DFT results

| Compound | Symmetry | Case | Method | Remark | Result |
|---|---|---|---|---|---|
| monoclinic zirconium dioxide | P2_1/c | As on the O site, charge 0, spin 1/2, on the O site with 3 Zr at a mean 2.09 Å, about C1 symmetry, nucleus: O with 3 Zr at 2.08 to 2.23 Å, 2.6 Å from the atom with the most spin | r2SCAN on HSE06 geometries | this charge is never the stable one | ¹⁷O quadrupole coupling constant -1.16 MHz; integrated spin magnetization in the atom's Voronoi volume 0.047 electrons |
| baddeleyite-type hafnia | - | O–O complex (O_{i}–O_{i}), charge -1, spin 1/2, about C1 symmetry, nucleus: O with 3 Hf at 2.03 to 2.11 Å and 1 O at 2.27 Å, 2.27 Å from the atom with the most spin | r2SCAN on HSE06 geometries | this charge is never the stable one | ¹⁷O quadrupole coupling constant 2.02 MHz; integrated spin magnetization in the atom's Voronoi volume 0.029 electrons |
| α-quartz SiO2 | P3221 | interstitial Li, charge 0, spin 1/2, about C1 symmetry, nucleus: O with 2 Si at 1.60 to 1.65 Å, 1.65 Å from the atom with the most spin | r2SCAN on HSE06 geometries | this charge is never the stable one; its structure isn't quite that of the measured centre | ¹⁷O quadrupole coupling constant -5.62 MHz; integrated spin magnetization in the atom's Voronoi volume 0.032 electrons |
| zinc-blende Si0.5Ge0.5 | - | H–O complex (H_{i}–O_{i}), an ordered alloy, charge 0, spin 1/2, about Cs symmetry, nucleus: O with 1 Si at 1.63 Å and 1 Ge at 1.85 Å, part of the defect, 2.6 Å from the atom with the most spin | PBEsol on HSE06 geometries | this charge is never the stable one; the sign means little, as η is near 1 | ¹⁷O quadrupole coupling constant -4.63 MHz |
| wurtzite ZnO | P63mc | vacancy of Zn, charge 0, spin 1, about Cs symmetry, nucleus: O with 3 Zn at 1.89 to 1.90 Å, 3.52 Å from the atom with the most spin | r2SCAN on HSE06 geometries | - | ¹⁷O quadrupole coupling constant 3.48 MHz; integrated spin magnetization in the atom's Voronoi volume 0.073 electrons |
| HfSiO4 | I41/amd | B on Si's site, charge +1, spin 1, about C2v symmetry, nucleus: O with 1 Si at 1.63 Å and 2 Hf at 2.07 to 2.39 Å, 2.82 Å from the atom with the most spin, mean of 2 alike | PBEsol on HSE06 geometries | a lower, rearranged state exists; another electronic state than HSE06's; the sign means little, as η is near 1 | ¹⁷O quadrupole coupling constant 1.64 MHz |
| monoclinic IGZO | P2/m | F–Li complex (F_{O}–Li_{Zn}), Ga and Zn ordered in rows, charge +1, spin 1/2, on the O site with 3 In and 1 Zn at a mean 2.12 Å, about Cs symmetry, nucleus: O with 2 Ga at 1.97 Å and 1 Li at 2.13 Å, with the most spin | r2SCAN on HSE06 geometries | - | ¹⁷O quadrupole coupling constant -7.97 MHz; integrated spin magnetization in the atom's Voronoi volume 0.605 electrons |
| orthorhombic disilicon dinitride oxide | Cmc2_1 | O–vacancy complex (O_{N}–V_{Si}), charge 0, spin 1/2, about C1 symmetry, nucleus: O with 2 Si at 1.62 to 1.64 Å, 2.73 Å from the atom with the most spin | r2SCAN on HSE06 geometries | - | ¹⁷O quadrupole coupling constant -5.33 MHz; integrated spin magnetization in the atom's Voronoi volume 0.016 electrons |